Simulation summary

* tetragonal SrCr2C2 (I4/mmm), under biaxial strain of +0.5% in the (001) plane: PBEsol average volume per atom 13.9 Å³/atom